First-principles data

- Zn2SnO4 (P4122):W_Sn 25%, 3.1×10²¹ cm⁻³, non-SOC calculation, ordered array of neutral impurities, host at its undoped r2SCAN lattice constants: LAK on r²SCAN geometries (remark: the same calculation in HSE06 missed its lab check; dopant states pin the Fermi level, so the carrier count is an estimate) computed energy gap change due to doping, between the band edges of host character 0.303 eV